{"compound": "VIrO5", "space_group": "C2/c", "system": "v_Ir^{0}, 28-site supercell", "method": "r²SCAN", "mean radial displacement of the defect's first coordination shell (positive outward) [Å]": 0.180, "maximum host-atom displacement [Å]": 0.358}
{"compound": "Mg2AuIn", "space_group": "P4/mmm", "system": "V_Au^{0}, 32-site supercell", "method": "r²SCAN", "mean radial displacement of the defect's first coordination shell (positive outward) [Å]": -0.025, "maximum host-atom displacement [Å]": 0.089}
{"compound": "Tl2CuAsO4", "space_group": "P21", "system": "V_Tl^{0} (4-fold site), 32-site supercell", "method": "GGA-PBEsol", "mean radial displacement of the defect's first coordination shell (positive outward) [Å]": 0.118, "maximum host-atom displacement [Å]": 0.218}
{"compound": "Ga3AlP4", "space_group": "I212121", "system": "V_P^{0} (next to 4 Ga), 32-site supercell", "method": "r²SCAN", "mean radial displacement of the defect's first coordination shell (positive outward) [Å]": -0.104, "maximum host-atom displacement [Å]": 0.179}
{"compound": "CaMn7O12", "space_group": "Im-3", "system": "neutral O vacancy, 40-atom cell", "method": "r²SCAN", "remark": "not the ground state", "mean radial displacement of the defect's first coordination shell (positive outward) [Å]": -0.031, "maximum host-atom displacement [Å]": 0.161}
{"compound": "MgLa14Bi", "space_group": "P4/mmm", "system": "neutral La vacancy (site 5 of 5), 32-atom cell", "method": "r²SCAN", "mean radial displacement of the defect's first coordination shell (positive outward) [Å]": -0.084, "maximum host-atom displacement [Å]": 0.518}
{"compound": "Ba2GeO2Te2", "space_group": "P21/m", "system": "V_Te^{0} (site 1 of 2), 28-site supercell", "method": "r²SCAN", "mean radial displacement of the defect's first coordination shell (positive outward) [Å]": -0.343, "maximum host-atom displacement [Å]": 0.345}
{"compound": "AgCd2GaS2Se2", "space_group": "Pm", "system": "V_S^{0} (next to 2 Cd and 2 Ga), 32-site supercell", "method": "r²SCAN", "mean radial displacement of the defect's first coordination shell (positive outward) [Å]": -0.188, "maximum host-atom displacement [Å]": 1.050}
{"compound": "W5MoIr5Cu", "space_group": "Pm", "system": "neutral W vacancy (site 1 of 5), 24-atom cell", "method": "r²SCAN", "mean radial displacement of the defect's first coordination shell (positive outward) [Å]": -0.021, "maximum host-atom displacement [Å]": 0.114}
{"compound": "Pd4Zn2SnGe", "space_group": "P4/mmm", "system": "V_Pd^{0}, 32-site supercell", "method": "r²SCAN", "mean radial displacement of the defect's first coordination shell (positive outward) [Å]": -0.036, "maximum host-atom displacement [Å]": 0.168}
{"compound": "TiRu3Al2", "space_group": "P4/mmm", "system": "neutral Ru vacancy (next to 8 Al), 24-atom cell", "method": "r²SCAN", "mean radial displacement of the defect's first coordination shell (positive outward) [Å]": 0.027, "maximum host-atom displacement [Å]": 0.042}
{"compound": "Zr4NbCN4", "space_group": "R-3m", "system": "C_N^{0} (next to 6 Zr), 30-site supercell", "method": "r²SCAN", "mean radial displacement of the defect's first coordination shell (positive outward) [Å]": -0.015, "maximum host-atom displacement [Å]": 0.040}
{"compound": "Pd9GaSn2", "space_group": "I4mm", "system": "V_Pd^{0} (site 4 of 6), 24-site supercell", "method": "r²SCAN", "mean radial displacement of the defect's first coordination shell (positive outward) [Å]": -0.073, "maximum host-atom displacement [Å]": 0.388}
{"compound": "NiAl12", "space_group": "Im-3", "system": "Al_Ni^{0}, 52-site supercell", "method": "r²SCAN", "mean radial displacement of the defect's first coordination shell (positive outward) [Å]": 0.056, "maximum host-atom displacement [Å]": 0.056}
{"compound": "Ba3Ru2NiO9", "space_group": "P-3m1", "system": "V_Ba^{0} (site 1 of 2), 30-site supercell", "method": "r²SCAN", "remark": "not the ground state; doubtful", "mean radial displacement of the defect's first coordination shell (positive outward) [Å]": -0.008, "maximum host-atom displacement [Å]": 1.586}
{"compound": "zinc monoxide", "space_group": "R3m", "system": "V_Zn^{0} (site 1 of 4), 32-site supercell", "method": "r²SCAN", "mean radial displacement of the defect's first coordination shell (positive outward) [Å]": 0.178, "maximum host-atom displacement [Å]": 0.202}